First-principles data

Formula  System  Theory  Remark  Ga 2p3/2 BE (vs. E_vac of the adsorbate-free surface, one-point calibration to experiment) [eV]
(010)-oriented β-Ga2O3 with a hydroxylated surface (terminal OH: 5.8 × 10¹⁴ cm⁻², bridging OH: 5.8 × 10¹⁴ cm⁻²)  surface Ga atom (bonded to 5 O, and to O of the adsorbate; 1.7 Å below the adsorbate-free surface's top heavy atom) beside the adsorbed product of the step O-ZnEt* + H2O → O-Zn(OH)* + C2H6 (earlier: ZnEt2 binds at O-H and loses Et as C2H6), at a coverage of 0.73/nm²  PBEsol ΔSCF on r2SCAN+rVV10 geometries  its lab check passed, but had no case like this; its calibration, in a metal, may not carry over; the product may have lower forms  1122.33